First-principles data

Task: estimate the r2SCAN result for CeTh2N4 in Pbam.
Answer: mean Bader charge on cerium atoms 2.07 e, mean Bader charge on thorium atoms 2.36 e and mean Bader charge on nitrogen atoms -1.70 e

Q: What does r2SCAN+rVV10 give for C₇H₄BrNO₃ in P2₁/c?
A: The mean Bader charge on carbon atoms is 0.18 e, the mean Bader charge on hydrogen atoms is 0.12 e, the mean Bader charge on oxygen atoms is -0.72 e, the mean Bader charge on nitrogen atoms is 0.38 e and the mean Bader charge on bromine atoms is 0.03 e.

Q: What does r2SCAN give for Sr2CaAg3Sn4 in P-4m2?
A: The mean Bader charge on strontium atoms is 1.41 e, the mean Bader charge on calcium atoms is 1.35 e, the mean Bader charge on silver atoms is -0.60 e and the mean Bader charge on tin atoms is -0.60 e.

Q: What does r2SCAN+rVV10 give for Fr₂SiSe₄ in C2/m?
A: The mean Bader charge on francium atoms is 0.81 e, the mean Bader charge on silicon atoms is 2.25 e and the mean Bader charge on selenium atoms is -0.97 e.

Q: What does r2SCAN give for VTc₂Se₄ in P1?
A: The mean Bader charge on vanadium atoms is 1.27 e, the mean Bader charge on technetium atoms is 0.54 e and the mean Bader charge on selenium atoms is -0.59 e.

Q: What does r2SCAN give for TlAlSn₂F₈ in P1̄?
A: The mean Bader charge on thallium atoms is 0.89 e, the mean Bader charge on aluminum atoms is 2.64 e, the mean Bader charge on tin atoms is 1.61 e and the mean Bader charge on fluorine atoms is -0.84 e.

Task: estimate the r2SCAN result for Sc₂AuGe in P2₁/m.
Answer: mean Bader charge on scandium atoms 1.62 e, mean Bader charge on gold atoms -1.76 e and mean Bader charge on germanium atoms -1.47 e

Q: What does r2SCAN give for Pt₄SnGe in C2/c?
A: The mean Bader charge on platinum atoms is -0.49 e, the mean Bader charge on tin atoms is 1.03 e and the mean Bader charge on germanium atoms is 0.92 e.